Formula & Symmetry & Theory & Result \\
\hline
Na2Tl3InI6 & C2/m & r2SCAN+rVV10 & average QTAIM atomic volume of Na 10.6 Å^3; average QTAIM atomic volume of Tl 33.6 Å^3; average QTAIM atomic volume of In 31.1 Å^3; average QTAIM atomic volume of I 51.9 Å^3 \\
Rb2SiBrCl5 & I4mm & r2SCAN+rVV10 & valence-band hole effective mass within the ab plane 2.5 m0; hole eff. mass (c direction) 1.0 m0 \\